First-principles data

Ir(111) with one fcc-bound O atom per four top-layer Ir atoms (2×2 periodicity), surface Ir atom (bonded to O and 9 Ir, and to Co of the adsorbate; 1.1 Å below the adsorbate-free surface's top heavy atom) beside intact adsorbed Co(CO)3(NO), coverage 0.98 per nm² by r2SCAN on r2SCAN+rVV10 geometries (remark: partly dissociated, with a bond stretched by over 18%; at best metastable, as a reacted form is lower) => ground-state QTAIM charge of Ir 0.15 e, Bader charge of Ir with the core hole (hole charge included) -0.01 e
rhodium silicide (RhSi) (Pnma), iridium diffusion by exchange with a vacancy, on Rh's site, paired with a vacancy of Rh, axes b < a < c by r2SCAN => net atomic charge of Ir from Bader analysis, lowest-energy state -1.55 e, local magnetic moment on Ir in the most stable configuration 0 μ_B, ΔV_rel (ground state) -3.0 Å^3, d_min(Ir-Si) in the lowest-energy configuration 2.41 angstrom, d_min(Ir-Rh) in the lowest-energy configuration 2.91 angstrom